## baddeleyite-type HfO₂, Mg-for-Hf substitution next to a Si-for-Hf substitution, charge -1, spin 1/2, about C1 symmetry, nucleus: Hf with 7 O at 2.06 to 2.24 Å, 3.06 Å from the atom with the most spin
PBEsol on HSE06 geometries results
remark: this charge is never the stable one
net spin within the atom's Voronoi cell: -0.003 electrons

## 4H-SiC, interstitial Ru, 4H polytype, charge +1, spin 1/2, about Cs symmetry, nucleus: Si with 4 C at 1.78 to 2.01 Å and 1 Ru at 2.17 Å, 2.17 Å from the atom with the most spin, mean of 2 alike
DD-PBE0 on HSE06 geometries results
net spin within the atom's Voronoi cell: 0.037 electrons

## ordered Hf₀.₅Zr₀.₅O₂ (space group Pc), W-for-Hf substitution next to interstitial H, polar orthorhombic phase, Hf and Zr in alternate (001) planes, charge 0, spin 1/2, about C1 symmetry, nucleus: Hf with 7 O at 2.04 to 2.28 Å, 3.82 Å from the atom with the most spin
DD-PBE0 on HSE06 geometries results
net spin within the atom's Voronoi cell: 0.003 electrons